We ran r2SCAN+rVV10 on TaNbRuCu (space group P2/m) and found that its formation energy from the elements is -0.09 eV/atom.
When ordered Mg0.75Cd0.25O (space group Pmmm) is calculated with r2SCAN-L, the formation energy from the elements is -2.40 eV/atom.
We ran BLYP on NaCd2GaSe4 (space group Pmn21) (remark: doubtful: it includes the strain energy of another functional's geometry) and found that its formation energy from the elements is -0.77 eV/atom.
We ran PBEsol+D3 on ordered Mg0.6Cd0.4Se (space group I-4m2) and found that its formation energy from the elements is -0.95 eV/atom.
When CuAgHgSiTe4 (space group I-4) is calculated with PET-OMat-S (machine-learned potential), the formation energy from the elements is -0.12 eV/atom.
When Ba2In (space group I4/mcm) is calculated with r2SCAN meta-GGA, the formation energy from the elements is -0.37 eV/atom.
When WMo5C6 (space group P-6m2) is calculated with SevenNet-l3i5 (machine-learned potential), the formation energy from the elements is -0.19 eV/atom.
When ordered SrMo0.5W0.5O3 (space group P-1) is calculated with HSE06 hybrid DFT, the formation energy from the elements is -2.35 eV/atom.
When LaZrCu2Sb2 (space group P-3m1) is calculated with r2SCAN+SOC, the formation energy from the elements is -0.68 eV/atom.
We ran r2SCAN meta-GGA on Li2CdF6 (space group Fm-3m) and found that its formation energy from the elements is -1.76 eV/atom.
When CdZn3S2Se2 (space group R3m) is calculated with DFT (PBEsol), the formation energy from the elements is -0.67 eV/atom.
When Ti2RuRh (space group Fm-3m) is calculated with RPA@r2SCAN, the formation energy from the elements is -0.72 eV/atom.
We ran optB86b-vdW on CaAg3Ga (space group I4mm) (remark: doubtful: it includes the strain energy of another functional's geometry) and found that its formation energy from the elements is -0.21 eV/atom.
We ran rSCAN on CO2 (space group Pa-3) (remark: doubtful: it includes the strain energy of another functional's geometry) and found that its formation energy from the elements is -1.37 eV/atom.
We ran MACE-MPA-0 (machine-learned potential) on CdInAsS (space group R3m) and found that its formation energy from the elements is -0.44 eV/atom.
When Ti6GaSi (space group P-6m2) is calculated with HSE06 hybrid DFT, the formation energy from the elements is -0.42 eV/atom.
We ran r2SCAN meta-GGA on KRbAg2ZrTe4 (space group P2) and found that its formation energy from the elements is -0.91 eV/atom.
When MoTaC2 (space group P3m1) is calculated with MS1, the formation energy from the elements is 0.12 eV/atom.
We ran r2SCAN meta-GGA on MoTaNb2C2 (space group P3m1) and found that its formation energy from the elements is -0.54 eV/atom.
We ran r2SCAN+D4 on Na3Sr3Zn3Bi2As (space group Imm2) and found that its formation energy from the elements is -0.49 eV/atom.
We ran TPSS on Ti2PtNiGe2 (space group R3m) and found that its formation energy from the elements is -0.72 eV/atom.
We ran MS-B86bl on ordered MoS0.25Se1.25Te0.5 (space group Pm) (remark: doubtful: it includes the strain energy of another functional's geometry) and found that its formation energy from the elements is -0.52 eV/atom.
When MgIr2 (space group Fd-3m) is calculated with r2SCAN meta-GGA, the formation energy from the elements is -0.21 eV/atom.
When RbKPdBr3Cl (space group Pm) is calculated with vdW-DF2, the formation energy from the elements is -1.50 eV/atom.
When CaGa2Bi2O7 (space group R32) is calculated with PBEsol+D3(BJ) (remark: doubtful: it includes the strain energy of another functional's geometry), the formation energy from the elements is -1.82 eV/atom.
When Y2Ir2In (space group Immm) is calculated with PET-OMat-S (machine-learned potential), the formation energy from the elements is -0.78 eV/atom.
When WCo2Ni (space group I4/mmm) is calculated with RPA@r2SCAN, the formation energy from the elements is 0.06 eV/atom.
When Ca6MgCd3Ga2 (space group I4mm) is calculated with DFT-LDA, the formation energy from the elements is -0.39 eV/atom.
When SnCuGe (space group F-43m) is calculated with r2SCAN meta-GGA, the formation energy from the elements is 0.17 eV/atom.
When CdZn5STe4Se (space group Cm) is calculated with PET-OMAD-S (machine-learned potential), the formation energy from the elements is -0.47 eV/atom.
We ran HSE06 hybrid DFT on Zr3Sb2 (space group R-3m) and found that its formation energy from the elements is -0.58 eV/atom.
When YRu2Ga2B (space group P4/mmm) is calculated with WC (remark: doubtful: it includes the strain energy of another functional's geometry), the formation energy from the elements is -0.61 eV/atom.